Calculated properties

At the PBEsol on HSE06 geometries level, the complex formed by O-site N and O-site S in wurtzite ZnO (charge 0, spin 1/2, about Cs symmetry, nucleus: Zn with 2 O at 1.95 Å, 1 N at 1.98 Å and 1 S at 2.26 Å, 1.98 Å from the atom with the most spin) (remark: the isotropic part lacks core polarization) shows a ⁶⁷Zn Fermi contact parameter a of -13.5 MHz and a ⁶⁷Zn anisotropic hyperfine constant b (A∥ = a + 2b) of 5.31 MHz.
At the PBEsol on HSE06 geometries level, the complex formed by Zn-site Li and F at an interstitial site in InGaZnO4 (space group P2/m) (Ga and Zn ordered in rows, charge +1, spin 3/2, about C1 symmetry, nucleus: Zn with 4 O at 1.94 to 1.98 Å, 4.22 Å from the atom with the most spin) (remark: the isotropic part lacks core polarization) shows a ⁶⁷Zn Fermi contact parameter a of -5.57 MHz and a ⁶⁷Zn anisotropic hyperfine constant b (A∥ = a + 2b) of 1.17 MHz.
At the DFT-HSE06 level, the complex formed by Ga-site Zn and a missing Ga atom in wurtzite GaN (charge -1, spin 3/2, about C1 symmetry, nucleus: Zn with 4 N at 1.97 to 2.04 Å, part of the defect, 1.97 Å from the atom with the most spin) (remark: the isotropic part lacks core polarization) shows a ⁶⁷Zn Fermi contact parameter a of -6.76 MHz and a ⁶⁷Zn anisotropic hyperfine constant b (A∥ = a + 2b) of -0.71 MHz.
At the DD-PBE0 on HSE06 geometries level, the complex formed by Al-site Mg and Al-site Zn in sapphire (Al2O3) (charge 0, spin 1, about C1 symmetry, nucleus: Zn with 6 O at 1.92 to 2.24 Å, part of the defect, 2.24 Å from the atom with the most spin) (remark: the isotropic part lacks core polarization) shows a ⁶⁷Zn Fermi contact parameter a of -60.9 MHz and a ⁶⁷Zn anisotropic hyperfine constant b (A∥ = a + 2b) of -5.73 MHz.